Crystal & Space group & System & Method & Remark & Result \\
\hline
C$_{2}$N$_{2}$ & #61 & (001) plane strained biaxially by +1% & GW (G₀W₀@r²SCAN) & - & computed smallest direct gap 9.112 eV \\
MgPb$_{2}$ZnTe$_{4}$ & #25 & at the lattice parameters of MgCd$_{2}$ZnTe$_{4}$ & HSE06 & doubtful: the cells may differ in a second way, such as a distortion that only some of them made, so their differences needn't come from the stated change & computed smallest direct gap 0.719 eV \\
Cd$_{2}$Zn$_{4}$S$_{5}$Te & #143 & - & HSE06 & - & computed smallest direct gap 2.651 eV \\
AgC$_{2}$N$_{3}$ & #62 & (100) plane strained biaxially by +2.4% & HSE06 & - & computed smallest direct gap 5.086 eV \\
NaBaHgSb & #216 & - & LDA & - & computed smallest direct gap 0.914 eV \\
Au$_{2}$Bi$_{2}$O$_{2}$SSe & #99 & at the lattice parameters of Ag$_{2}$Bi$_{2}$O$_{2}$SSe & GW (G₀W₀@r²SCAN) & - & computed smallest direct gap 0.758 eV \\
K4InBrCl4 & Cm & - & AM05 & - & computed smallest direct gap 3.288 eV \\
Fe$_{2}$As$_{2}$TeSe & #2 & - & revM11 & - & computed smallest direct gap 6.218 eV \\
C$_{8}$H$_{6}$Br$_{4}$ & #2 & - & rVV10 & - & computed smallest direct gap 2.884 eV \\
YTa$_{3}$O$_{9}$ & #62 & at the lattice parameters of LaTa$_{3}$O$_{9}$ & HSE06 & - & computed smallest direct gap 4.242 eV \\
PtIn$_{2}$GeO$_{6}$ & #146 & +3.6% [0001] uniaxial strain & HISS+SOC & - & computed smallest direct gap 1.160 eV; uniaxial stress, positive in tension 11.00 GPa \\
Al$_{4}$GaInSe$_{6}$ & Cm & sheared by +1.12% between the [010] and [001] axes & HSE06+D3 & - & computed smallest direct gap 2.520 eV; energy relative to the unstrained cell 0.079 meV/atom; shear stress 0.094 GPa \\
ZrSnPt2Se8 & P1 & +2% biaxial strain in the (001) plane & mTASK & - & computed smallest direct gap 1.447 eV \\
MgCd$_{3}$Zn$_{2}$Se$_{6}$ & #8 & -1.5% biaxial strain in (001), no Poisson relaxation & AK13 & - & computed smallest direct gap 2.517 eV \\
Ti$_{2}$PtS$_{6}$ & #12 & under an applied pressure of 6 GPa & HSE06+D3(BJ) & - & computed smallest direct gap 0.385 eV \\
CuNbS$_{3}$ & #148 & - & r2SCAN & - & computed smallest direct gap 0.546 eV \\
Zn3InAlS6 & R3 & - & HSE06 & - & computed smallest direct gap 3.146 eV; hole mass (harmonic mean over directions) 0.722 m_e \\
C$_{2}$I$_{4}$O$_{2}$Pt$_{2}$ & #15 & under an applied pressure of 2 GPa & r²SCAN+D3(BJ) & - & computed smallest direct gap 1.769 eV \\
C3H9IGe & P21/m & - & rVV10 & - & computed smallest direct gap 3.864 eV \\
C$_{2}$H$_{9}$N$_{4}$O$_{4}$P & #9 & under an applied pressure of 1 GPa & r²SCAN+D3(BJ) & - & computed smallest direct gap 5.426 eV \\
AlInSi$_{2}$Te$_{6}$ & #149 & - & mBJ & - & computed smallest direct gap 1.200 eV \\
YAgSSe & P21 & at 6 GPa & HSE06 & - & computed smallest direct gap 1.845 eV \\
SnGeSeTe & #6 & +3% biaxial strain in (001), no Poisson relaxation & LDA & - & computed smallest direct gap 0.667 eV \\
Ba$_{5}$P$_{2}$OSe & #123 & - & HSE06 & - & computed smallest direct gap 1.296 eV; shear modulus (Hill average) 23.65 GPa; Young's modulus (Hill average) 59.41 GPa; elastic constant C11 84.79 GPa; elastic constant C12 17.75 GPa; elastic constant C13 21.04 GPa \\